Simulation summary

We ran DD-PBE0 on HSE06 geometries on boron substituting for gallium next to scandium substituting for gallium ($\mathrm{B_{Ga}}$–$\mathrm{Sc_{Ga}}$) in wurtzite GaN (charge +1, spin 1/2, about Cs symmetry, nucleus: Ga with 4 N at 1.92 to 1.94 Å, 1.94 Å from the atom with the most spin, mean of 2 alike) (remark: the isotropic part lacks core polarization) and found that its isotropic ⁶⁹Ga hyperfine coupling a is -99.3 MHz and its axial ⁶⁹Ga hyperfine coupling b (A∥ = a + 2b) is -1.18 MHz.